Simulation summary

Q: What does HSE06 on r²SCAN geometries give for an O atom (bonded to 2 Ga and 1 Zn at 1.90 to 2.07 Å) in amorphous indium gallium zinc oxide with an atomic ratio of In:Ga:Zn = 1:4:1 (pristine structure from quench run 7) (remark: such values missed their lab check; a learned potential made the glass)?
A: The ¹⁷O C_Q is 3.98 MHz.

Q: What does r2SCAN give for an O atom (bonded to 4 In at 2.15 to 2.34 Å) in amorphous In-Ga oxide (In:Ga = 2:1) (defect-free, quenched sample 7) (remark: such values missed their lab check; a learned potential made the glass)?
A: The ¹⁷O C_Q is 1.58 MHz and the EFG asymmetry parameter η is 0.16.

Task: estimate the HSE06 on r²SCAN geometries result for an O atom (bonded to 4 Ga; 2.84 Å from the defect) at an O vacancy holding one H (charge -1; as H on metal; the missing O was bonded to 1 In and 2 Ga; nearest metals Ga at 1.4 Å, Ga at 1.6 Å, In at 2.4 Å, Ga at 2.9 Å and Ga at 3.4 Å) in amorphous indium gallium oxide with an atomic In:Ga ratio of 1:5 (remark: such values missed their lab check; a learned potential made the glass; metals trap two of the electrons, and in HSE06 such forms are almost never as stable as charge +1).
Answer: ¹⁷O C_Q 2.07 MHz

Q: What does HSE06 on r²SCAN geometries give for an O atom (bonded to 3 Ga; 3.32 Å from the defect) at an O vacancy (charge 0; the missing O was bonded to 3 Ga; nearest metals Ga at 1.4 Å, Ga at 1.7 Å, Ga at 2.3 Å, Ga at 3.3 Å and Ga at 3.4 Å) in amorphous Ga2O3 (remark: such values missed their lab check; a learned potential made the glass; includes a lasting rearrangement of the glass)?
A: The ¹⁷O C_Q is 5.70 MHz.

Q: What does r2SCAN give for an O atom (bonded to 3 Ga at 1.79 to 1.93 Å) in amorphous gallium zinc oxide with an atomic Ga:Zn ratio of 5:1 (pristine structure from quench run 6) (remark: such values missed their lab check; a learned potential made the glass)?
A: The ¹⁷O C_Q is 4.61 MHz and the EFG asymmetry parameter η is 0.53.